{"compound": "triclinic Nb4W3", "space_group": "P1", "system": "neutral Nb vacancy (site 2 of 4), 35-atom supercell", "method": "HSE12", "N(E) within ~0.4 eV of EF [states/eV per atom]": 0.640}
{"compound": "tetragonal In3Sn", "space_group": "P4/mmm", "system": "Ge replacing Sn, 1 of 8 replaced", "method": "r²SCAN", "substitution energy E_sub [eV]": 0.44}
{"compound": "Cs2ZnSi", "space_group": "Cmcm", "method": "DD-RSH-CAM", "calculated largest energy gap near the Fermi level [eV]": 1.258, "calculated HOMO-LUMO energy gap ΔEHL [eV]": 1.258}
{"compound": "hexagonal SnTe2", "space_group": "P63mc", "method": "r2SCAN-L", "N(E) within ~0.4 eV of EF [states/eV per atom]": 0.460}
{"compound": "trigonal Ti5NbCN5", "space_group": "P3m1", "system": "neutral C antisite on the N site (site 1 of 5), 48 atoms per supercell, pure elements as reference", "method": "PET-MAD-S 1.6 (machine-learned potential)", "E_f [eV]": 1.64}
{"compound": "orthorhombic Mg3Pb5S8", "space_group": "Amm2", "system": "neutral S vacancy (site 2 of 6), 32 atoms per supercell, pure elements as reference", "method": "PET-OMAD-S (machine-learned potential)", "E_f [eV]": 2.76}
{"compound": "tetragonal Mo2IrCo", "space_group": "P4/mmm", "system": "Ni replacing Co, 1 of 8 replaced", "method": "r²SCAN", "a [Å]": 2.699, "cell length c [Å]": 7.561, "average distance from the dopant site to its 12 nearest neighbors [Å]": 2.657, "change in cell volume per atom [%]": 0.128}
{"compound": "tetragonal YFe2Ge2", "space_group": "I4/mmm", "system": "(100) surface, film thickness 3.9 Å", "method": "HSE06", "N(E) within ~0.2 eV of EF [states/eV per atom]": 0.278, "spin polarisation near the Fermi level [%]": 85.91, "maximum local spin moment [Bohr magnetons]": 2.725}